DFT results

At the rVV10 level, Nb2MoS5Se in Cm shows a formation energy of -1.03 eV/atom.
At the hybrid DFT (HSE06) level, Ba3FeC4 in P-1 shows a density of states within about 0.4 eV of the Fermi level of 0.281 states/eV per atom, a spin polarisation near the Fermi level of -10.67 % and a largest spin moment on one atom of 2.236 μB.
According to DFT-PBEsol, CoAg in P-3m1 (remark: without LO-TO splitting) has a highest zone-center phonon frequency of 296 cm-1.
At the DFT (r2SCAN) level, Fe3Pt2Ni7 in P4/mmm shows a density of states within about 0.4 eV of the Fermi level of 0.610 states/eV per atom, a spin polarisation near the Fermi level of -59.19 % and a largest spin moment on one atom of 3.346 μB.
At the hybrid DFT (HSE06) level, Al substituting for Sn (site 2 of 3) in Ir5Sn7 in I4mm (1 in 21) shows a density of states within about 0.4 eV of the Fermi level of 0.310 states/eV per atom.
At the DSH level, the neutral bismuth vacancy (VBi) in Cs5CuBi2 in R-3m (32-atom host supercell) (remark: doubtful) shows a calculated widest gap near the Fermi level of 0.615 eV.
According to hybrid DFT (HSE06), the (100) surface of Au3SbBi2 in Cmcm (thickness t = 20.4 Å) has a calculated band gap of 0.00 eV.
According to DFT-PBEsol, Mn3FeB3C in Pm (remark: doubtful: the cell and its end members may not have kept one structure) has an energy of mixing from Mn3FeB4 and Mn3FeC4 in the Pm structure of 21.86 meV/atom.
According to DFT (r2SCAN), the (010) surface of MnIr5 in Cmmm (thickness t = 5.7 Å) has a net magnetic moment of 0.41 μB/atom.
At the MACE-MPA-0 (machine-learned potential) level, the (001) surface of UCuO4 in P21/c (11.4 Å film) shows a surface energy of 0.66 J/m2.
At the r2SCAN+D3(BJ)-ATM level, the (010) surface of Rh5Cu in C2/m (7.5 Å film) shows a surface energy of 2.70 J/m2.
At the PET-OMat-S (machine-learned potential) level, the (110) surface of full-Heusler ScPd2Sn (thickness t = 11.5 Å) shows a surface energy of 1.04 J/m2.
According to DFT-PBEsol, Mo substituting for W (next to 8 Nb) in TaNb3W4 in Pmmm (25% Mo) has a density of states within about 0.4 eV of the Fermi level of 0.696 states/eV per atom.
At the AM05 level, cadmium substituting for nickel (CdNi) in Ni2In3 in P-3m1 (substituted fraction x = 1/12) (remark: doubtful: it includes the strain energy of another functional's geometry) shows a substitution energy of 1.21 eV.
At the CHGNet 0.3.0 (machine-learned potential) level, PdCo2Ge2 in P4/mbm shows a volume of 13.1 Å³/atom.
At the hybrid DFT (HSE06) level, the neutral chlorine vacancy (VCl) (site 3 of 3) in TlZnCl3 in Cc (pure-element reservoirs, 30-atom supercell) shows a formation energy of 3.70 eV.
According to mBEEF, substitutional lanthanum (LaTi) (14-fold site) in Ti in P6/mmm (x_La = 5.56%) has a density of states within about 0.4 eV of the Fermi level of 1.137 states/eV per atom.
According to DFT (r2SCAN), ordered BaGaAlSe3.5S0.5 in Cm has a volume of 28.9 Å³/atom.
At the DFT-PBEsol level, chlorine substituting for sulfur (ClS) in Mg2AgGaS4 in I-42m (substituted fraction x = 1/16) shows a calculated gap between filled and empty levels of 0.000 eV.
At the LDA+U level, the (0001) surface of Mg3V2O8 in R-3m (thickness t = 4.6 Å) shows an ionization energy of 3.96 eV.
At the PET-OMat-S+D3(BJ) (machine-learned potential) level, MgHg2Se3 in Cm shows a bulk modulus of 48 GPa.
According to hybrid DFT (HSE06), a slab model of the (101) surface of BaPt4Al4 (slab thickness of about 8 Å, indexed in the ordered cell, Al atoms nearest the surface replaced with Ga) has a work function of 4.23 eV.
At the vdW-DF-cx level, LiO2 in Pbca (remark: doubtful: it includes the strain energy of another functional's geometry) shows a formation energy of -1.03 eV/atom.
At the PBEsol+DMFT level, LaY2Ni9 in R-3m shows a largest lasting moment of a d shell in the paramagnet of 0.155 μB, a largest instantaneous moment of a d shell of 1.021 μB and a mass enhancement of the quasiparticles of 1.591.
At the DFT (r2SCAN) level, a neutral Ag interstitial in Mg4Pt2Ag in R-3m (28-atom cell) shows a density of states within about 0.4 eV of the Fermi level of 0.322 states/eV per atom.
At the PET-MAD-S 1.6 (machine-learned potential) level, ordered Hg0.5Zn0.5S0.5Se0.5 in P2221 shows a formation energy of -0.57 eV/atom.
According to DFT (LDA), HfVAu4 in P4/mmm has a calculated band gap of 0.00 eV.
At the HISS level, a neutral Sn vacancy in a sheet of ZrTiSnS6 (36-atom cell) shows an electron affinity of 5.45 eV.
According to hybrid DFT (HSE06), the (010) surface of Si in P21/m (hydrogen-terminated film, 3.8 Å thick) has an ionization energy of 6.05 eV.
At the DFT-PBEsol level, the (11-20) surface of Be6NiZn in R-3m (thickness t = 9.2 Å) shows a density of states within about 0.2 eV of the Fermi level of 0.283 states/eV per atom.
At the hybrid DFT (HSE06) level, S substituting for P in La3Rh9P2 in P-3m1 (1 in 4) shows a substitution energy of 0.89 eV.
At the DFT (r2SCAN) level, MgNiO2 in P-6m2 shows a largest spin moment on one atom of 1.635 μB.